DFT results

Within LAK on r2SCAN geometries, an O atom (bonded to 2 In and 1 Zn; 3.60 Å from the defect) at an O vacancy holding one H (charge +1; as H on metal; the missing O was bonded to 1 In, 1 Ga and 2 Zn; nearest metals Zn at 1.7 Å, Zn at 1.9 Å, Ga at 2.2 Å, In at 2.5 Å and Zn at 3.1 Å) in underdense amorphous InGaZnO₄ of density 4.75 g/cm³ (remark: such values missed their lab check; a learned potential made the glass) is found to have a quadrupole coupling C_Q of ¹⁷O of -5.04 MHz.
Within LAK on r2SCAN geometries, an O atom (bonded to 2 Ga at 1.76 to 1.80 Å) in Ga₂O₃ in the amorphous phase (defect-free, quenched sample 3) (remark: such values missed their lab check; a learned potential made the glass) is found to have a quadrupole coupling C_Q of ¹⁷O of -5.29 MHz.